r²SCAN+rVV10 predicts that BaSrIn2Cl6 (R3) has an ab-plane effective electron mass of 1.6 mₑ and an electron effective mass along c of 0.93 mₑ. DFT (r2SCAN) predicts that trirutile zinc antimonate has an energy separation between the two highest valence bands of 0.00 eV. DFT (r2SCAN) predicts that BaCoRuP2 (I-4m2) has a volume-specific absorption cross-section σ_abs/V of a small sphere in H₂O (400–700 nm) of 18 μm²/μm³ and a volume-specific absorption cross-section σ_abs/V of a small sphere in H₂O (700–1350 nm) of 5.8 μm²/μm³. DFT (r2SCAN) predicts that Y6CoAl2 (Imm2) has a total magnetic moment per atom of 0.33 μB/atom. r²SCAN+rVV10 gives Ti3Se2 (I4/mmm) a Ti 3d orbital occupancy per atom of 2.9, a centroid of the occupied Ti 3d PDOS (E_F = 0) of -1.62 eV, a Se 4p orbital occupancy per atom of 4.6 and a centroid of the occupied Se 4p PDOS (E_F = 0) of -4.28 eV. DFT (r2SCAN) predicts that Sr2AgAu3Ga4 (P-4m2) has a Ga 4p orbital occupancy per atom of 2.5 and a centroid of the occupied Ga 4p PDOS (E_F = 0) of -2.83 eV. r²SCAN+rVV10 predicts that BaSrMgRh (R3m) has a Rh-site V_zz of 2.39 ×10²¹ V/m² and a Rh quadrupolar asymmetry parameter η_Q of 0.00. DFT (r2SCAN) gives Ba2MgNiIn6 (R-3m) an In 5p orbital occupancy per atom of 2.4 and a centroid of the occupied In 5p PDOS (E_F = 0) of -2.56 eV. DFT (r2SCAN) gives Mg3ZnIn (C2/m) (remark: metallic, and in good metals electrons carry most of the heat) a bulk-to-shear modulus ratio of 2.66, a longitudinal sound velocity v_L of 4.20 km/s, a transverse wave speed c_T of 2.10 km/s, a mean sound speed of 2.36 km/s, a Debye temperature T_D of 255 K and a κ_min of 0.62 W/(m·K). DFT (r2SCAN) predicts that BaCuF4 (Cmc21) has an average partial charge on barium by Bader partitioning of 1.75 e, an average partial charge on copper by Bader partitioning of 1.38 e and an average partial charge on fluorine by Bader partitioning of -0.78 e. DFT (r2SCAN) predicts that Zr2FePt3Si4 (P-4m2) has a Zr-site V_zz of 4.57 ×10²¹ V/m², a Zr quadrupolar asymmetry parameter η_Q of 0.24, a magnitude of e²qQ/h at the Zr site of 19.4 MHz, a highest Zr NQR frequency of 5.77 MHz, a Fe-site V_zz of -11.4 ×10²¹ V/m² and a Fe quadrupolar asymmetry parameter η_Q of 0.05. DFT (r2SCAN) gives ZnGeAsP (Cc) a bulk-to-shear modulus ratio of 1.55, a longitudinal sound velocity v_L of 5.46 km/s, a transverse wave speed c_T of 3.21 km/s, a mean sound speed of 3.56 km/s, a Debye temperature T_D of 383 K and a κ_min of 0.86 W/(m·K).